compound	space group	method	average DOS within approximately ±0.2 eV of the Fermi level [states/eV per atom]
Y2IrNi intermetallic	P21/m, No. 11	vdW-DF	0.602